DFT results

At the GGA-PBEsol level, BaMnFeP₂O₈ (R3, rhombohedral) (remark: not the ground state; doubtful: two programs disagree under PBEsol) shows a DOS near E_F (about ±0.4 eV) of 0.338 states/eV per atom, an electron spin polarization in an energy window around E_F of -46.43 % and a largest on-site spin moment of 4.398 μ_B.
According to r²SCAN, Sr4In2Zn6Sn3Ge5 (Fmm2) (remark: doubtful) has a DOS near E_F (about ±0.4 eV) of 0.176 states/eV per atom.
At the mBEEF level, MgPt₂Ni (P4/mmm, tetragonal) (spins alternating (100) planes) shows a DOS near E_F (about ±0.4 eV) of 0.672 states/eV per atom and a largest on-site spin moment of 0.976 μ_B.
According to HISS, MnPd₂Al₄ (R3̄m, rhombohedral) (no spin) has a DOS near E_F (about ±0.4 eV) of 0.330 states/eV per atom.
According to HISS, Co3RuAg6Cu6 (Pm) (+0.5% uniaxial strain along [100]) has a DOS near E_F (about ±0.4 eV) of 0.254 states/eV per atom, an electron spin polarization in an energy window around E_F of -16.20 % and a largest on-site spin moment of 2.175 μ_B.
At the GGA-PBEsol level, L10 MnNi (remark: doubtful: it relaxed to a cell whose proportions differ from the given one's by over 8%) shows a DOS near E_F (about ±0.4 eV) of 1.062 states/eV per atom and a largest on-site spin moment of 2.689 μ_B.
At the r2SCAN+rVV10 level, Fe₃Au₈ (C2/m, monoclinic) (spins alternating (010) planes) shows a DOS near E_F (about ±0.4 eV) of 0.549 states/eV per atom, a largest on-site spin moment of 3.392 μ_B and an E − E_FM (reference started ferromagnetic) of 62.70 meV per Fe atom.
According to optB86b-vdW, C₂₈H₁₅N₅ (P1̄, triclinic) (at 1.5 GPa) has a DOS near E_F (about ±0.4 eV) of 0.098 states/eV per atom.
At the WC level, HgPb₂Sn₃Te₅Se (Cm, monoclinic) shows a DOS near E_F (about ±0.4 eV) of 0.265 states/eV per atom.
At the v2-sregTM level, Ba₂Ir₃O₈ (C2/m, monoclinic) shows a DOS near E_F (about ±0.4 eV) of 0.467 states/eV per atom.
According to OFR2, InSb₂Se₄ (Cm, monoclinic) (Cm order) has a DOS near E_F (about ±0.4 eV) of 0.341 states/eV per atom.
At the GGA-PBEsol level, Ru2Co11NiZn2 (I4/mmm) (+2% biaxial strain in the (001) plane, other dimensions held) shows a DOS near E_F (about ±0.4 eV) of 1.579 states/eV per atom, an electron spin polarization in an energy window around E_F of -29.53 %, a largest on-site spin moment of 1.584 μ_B and a ⟨σ_∥⟩ (tension positive) of 8.499 GPa.
According to GGA-PBEsol, Ca₂CoPt₃ (C2/m, monoclinic) has a DOS near E_F (about ±0.4 eV) of 0.785 states/eV per atom, a G_VRH of 66.10 GPa, a polycrystalline Young's modulus (Hill) of 170.7 GPa, a largest on-site spin moment of 1.387 μ_B, a Poisson's ratio from the Hill-averaged bulk and shear moduli of 0.291 and an isotropic aggregate V_P of 4.408 km/s.
At the LDA level, La4Zn4SiGe3 (C2) shows a DOS near E_F (about ±0.4 eV) of 0.555 states/eV per atom.
According to r2SCAN+rVV10+SOC, Ca₃HfRh₈ (P3m1, trigonal) has a DOS near E_F (about ±0.4 eV) of 0.749 states/eV per atom.
According to GGA-PBEsol, FeSi₅ (I4/mcm, tetragonal) (-1% biaxial strain in the (001) plane) has a DOS near E_F (about ±0.4 eV) of 0.496 states/eV per atom, a strain energy of 2.701 meV atom⁻¹ and a ⟨σ_∥⟩ (tension positive) of -3.367 GPa.